Computed values

r²SCAN+rVV10 gives ZnAlPSe (space group P3m1, #156) an energy of formation of -0.76 eV/atom.
r²SCAN+rVV10 gives Tl3Ga3SiSe8 (space group P-42c, #112) an energy of formation of -0.65 eV/atom.
DFT-r2SCAN gives Y3Ir2Ge6 (space group Immm, #71) an energy of formation of -0.66 eV/atom.
DFT-r2SCAN gives Zr2CS (space group R-3m) an energy of formation of -1.48 eV/atom.
DFT-r2SCAN gives TiTa2C3 (space group P-3m1, #164) an energy of formation of -0.83 eV/atom.
r²SCAN+rVV10 gives CsAg2I3 (space group Cmcm) an energy of formation of -0.79 eV/atom.
DFT-PBEsol predicts that Hf2TaWC4 (space group P63/mmc, #194) has an energy of formation of -0.73 eV/atom.
r²SCAN+rVV10 predicts that TlCO3 (space group R-3, #148) has an energy of formation of -1.25 eV/atom.
DFT-r2SCAN predicts that RaGeO3 (space group R-3m, #166) has an energy of formation of -2.32 eV/atom.
DFT-r2SCAN predicts that NbVO5 (space group Pnma, #62) has an energy of formation of -2.73 eV/atom.
DFT-r2SCAN predicts that Na4Sn2Ge3O12 (space group R-3c, #167) has an energy of formation of -1.90 eV/atom.
DFT-r2SCAN gives ScAlF6 (space group R-3, #148) an energy of formation of -4.08 eV/atom.
r²SCAN+rVV10 gives CuCdBeAlTe4 (space group I-4) an energy of formation of -0.43 eV/atom.
DFT-r2SCAN gives Zr3InC2Bi (space group P21/m, #11) an energy of formation of -0.77 eV/atom.
DFT-r2SCAN predicts that Ti10Cd2PbB16 (space group P3m1, #156) has an energy of formation of -0.91 eV/atom.
DFT-r2SCAN predicts that HfGe2O6 (space group P-31m, #162) has an energy of formation of -2.46 eV/atom.
r²SCANh gives CaZr22MoO24N16 (space group Pm) an energy of formation of -2.83 eV/atom.
DFT-r2SCAN predicts that Sc6Nb3C8 (space group P-1, #2) has an energy of formation of -0.72 eV/atom.
DFT-r2SCAN predicts that UAuSn (space group P63mc, #186) has an energy of formation of -0.48 eV/atom.
r²SCAN+rVV10 gives Tb6YTe8 (space group Fm-3m) an energy of formation of -1.64 eV/atom.
DFT-r2SCAN gives Co4Ni16OsPt19 (space group I4/m, #87) an energy of formation of -0.11 eV/atom.
DFT-r2SCAN predicts that Ca2AlPCl4 (space group P-3m1, #164) has an energy of formation of -2.08 eV/atom.
DFT-r2SCAN gives Zr5Sb3O (space group Pnma, #62) an energy of formation of -1.20 eV/atom.
DFT-r2SCAN gives ReSb5O12(SO4)4 (space group P-1, #2) an energy of formation of -1.35 eV/atom.